Calculated properties

Formula	Case	Method	Remark	E_B(Hf 4f7/2) (adsorbate-free surface E_vac = 0, calibrated to one experimental line) [eV]
amorphous HfO2 with 6.7 OH groups/nm²	surface Hf atom (bonded to 6 O, and to Br of the adsorbate; 3.1 Å below the adsorbate-free surface's top heavy atom) beside intact adsorbed SiBr4, surface coverage 0.84 nm⁻²	HSE06 ΔSCF on r²SCAN+rVV10 geometries	its lab check passed, but had no case like this; one small patch, and a learned potential made the glass; its calibration, in a metal, may not carry over; at best metastable, as a reacted form is lower; less sure for a transition metal in a compound	21.03